Q: What does OFR2 give for MgScCu2 [Fm-3m] (+1% biaxial strain in the (111) plane)?
A: The V/N is 15.9 Å^3/atom.

Q: What does MS1 give for Ca2PdCuP2 [P-6m2, hexagonal]?
A: The calculated band gap Eg is 0.00 eV.

Q: What does LDA give for In2GaAlSb3As [P1] (-1% biaxial strain in the (001) plane)?
A: The calculated band gap Eg is 0.21 eV.

Task: estimate the MACE-MPA-0 (machine-learned potential) result for AgMgBi [C2/m].
Answer: E_f -0.07 eV atom⁻¹

Q: What does HSE06 give for MoRh [P2/m, monoclinic]?
A: The E_f is -0.22 eV atom⁻¹.

Task: estimate the WC result for CsAuCdSe2 [Cmme].
Answer: E_f -0.68 eV atom⁻¹

Q: What does PBEsol give for SrMgYWO6 [Cm, monoclinic]?
A: The V/N is 12.7 Å^3/atom.

Task: estimate the PBEsol result for SrMgO2 [P4/mmm, tetragonal].
Answer: CBM effective mass 0.27 m_0

Q: What does r2SCAN+D3(BJ) give for PtSnTe3S [P3m1, trigonal] (remark: without LO-TO splitting)?
A: The highest optical phonon frequency at Γ is 249 cm-1.

Task: estimate the LAK result for HfVW [P3m1, trigonal].
Answer: V/N 17.5 Å^3/atom

Q: What does PBEsol give for AgZn2InSe4 [I-42m, tetragonal]?
A: The lowest optical-branch frequency at the BZ center (negative for an imaginary mode) is 44.51 cm-1.

Task: estimate the LDA result for ScInS2 [R-3m].
Answer: Voigt–Reuss–Hill shear modulus 34.91 GPa, Hill Young's modulus EH 87.85 GPa, elastic stiffness coefficient c11 109.0 GPa, elastic stiffness coefficient c12 30.00 GPa and elastic stiffness coefficient c13 36.60 GPa

Task: estimate the PBEsol result for VNb3 [P4/mmm, tetragonal].
Answer: basal-plane ρλ 4.102 10⁻¹⁶ Ω m² and ρ0 × λ (∥ c) 3.922 10⁻¹⁶ Ω m²

Task: estimate the PBEsol result for Ba4P2O [Cmce, orthorhombic] (+0.5% equibiaxial strain in (001)).
Answer: lowest optical-branch frequency at the BZ center (negative for an imaginary mode) -46.40 cm-1

Task: estimate the Hartree-Fock result for Hg2Zn3Se4Te [R3m, rhombohedral].
Answer: V/N 29.0 Å^3/atom

Q: What does mTASK give for GaAl2As2P [Cm] (remark: doubtful)?
A: The CBM effective mass is 0.33 m_0.

Task: estimate the PET-OMat-S (machine-learned potential) result for Nb4CN3 [P-3m1, trigonal].
Answer: K0 311 GPa

Q: What does PBEsol+SOC give for RuCo2Ag [P3m1, trigonal] (at 9 GPa)?
A: The N(E) within ~0.2 eV of EF is 0.936 states/eV per atom, the largest on-site spin moment is 1.657 μB and the largest absolute orbital contribution to an atom's magnetic moment is 0.093 μB.

Task: estimate the PBEsol result for CsIrS2 [P-3m1, trigonal] (remark: doubtful).
Answer: CBM effective mass 0.64 m_0

Q: What does r2SCAN give for Mg2TiO4 [Pbam, orthorhombic]?
A: The total energy with respect to the Fd-3m structure is 62.22 meV per atom.

Q: What does optB86b-vdW give for MgCN2 [Pnma] (at 6 GPa)?
A: The calculated band gap Eg is 4.40 eV.

Task: estimate the HSE06 result for ScCuMnGe2 [I-4m2, tetragonal] (in the YCuMnGe2 lattice).
Answer: N(E) within ~0.2 eV of EF 0.351 states/eV per atom, electron spin polarization in an energy window around EF -44.41 % and largest on-site spin moment 4.103 μB

Q: What does PBE0 give for GaIn4As3P2 [R3m, rhombohedral] (at 1 GPa)?
A: The V/N is 25.8 Å^3/atom.

Q: What does PBEsol give for AuAlSe2 [I-42d]?
A: The E_f is -0.44 eV atom⁻¹.